Crystal	System	Functional	Remark	Segregation energy from its most stable site in bulk Rh (negative if bound) (most stable site) [eV]
Sn solute at the Rh Σ5(310)[001] STGB (fcc)	GB solute coverage = 1.09 atoms nm⁻²	PBEsol	the same calculation in r2SCAN missed its lab check	-0.64